compound  space group  system  method  remark  result
magnesium interstitial in amorphous Y₂O₃  -  charge 0, mean over cells' lowest sites  DFT-r2SCAN  a learned potential made the glass; charge or spin leaves the guest in some cells  Bader charge of Mg 1.73 e; net spin moment 0.0 μB
Si₀.₅Ge₀.₅(100)(2×1) surface with one hydrogen atom bonded to each end of every dimer  -  Mg atom (in C5H5Mg; bonded to 5 C, and to Si of the surface) of the adsorbed product of the step Si-H* + MgCp2 → Si-Mg(C5H5)* + CpH, coverage 0.82 per nm²  r²SCAN on r²SCAN+rVV10 geometries  one random arrangement of the alloy; the product may have lower forms  Bader charge of Mg (ground state) 1.52 e; Bader charge of Mg (with the core hole, counting its charge) 1.40 e; adsorbate's gain of Bader electrons with the core hole (which overstates the charge transfer) 0.79
niobium trialuminide  I4/mmm  Mg diffusion by exchange with a vacancy, on Al's site, paired with a vacancy of Al  DFT-r2SCAN  -  Bader charge of Mg (in the lowest state) 1.51 e; magnetic moment of Mg (in the lowest state) 0 μB; relaxation volume (in the lowest state) 2.0 Å³; shortest Mg-Nb distance (in the lowest state) 2.77 Å; shortest Mg-Al distance (in the lowest state) 2.86 Å
Mg on W's site in amorphous W36Si14N50  -  mean over sites  DFT-r2SCAN  a learned potential made the glass  Bader charge of Mg 1.68 e; Bader volume of Mg 5.3 Å³; magnetic moment of Mg 0 μB; distance from Mg to its nearest atom 2.03 Å